DFT results

crystal & space group & case & theory & result \\
\hline
tetragonal Nb5 Te4 & I4/m, tetragonal & yttrium substituting for niobium ($\mathrm{Y_{Nb}}$) (7-fold site), 1 in 15 & MACE-MPA-0 (machine-learned potential) & ΔE$_{sub}$ -0.80 eV \\
AcTlI & - & neutral I vacancy in a sheet, 24-atom cell & HSE & thickness d from the bottommost to the topmost atom 8.577 Å; mean outward NN displacement Δr around the defect -0.027 Å; maximum host-atom displacement Δr$_{max}$ 0.052 Å \\